hexagonal GaMo2C in P-6m2, No. 187 by PET-OMAD-S (machine-learned potential) => softest optical mode frequency at q = 0 (negative if unstable) 107.8 cm^-1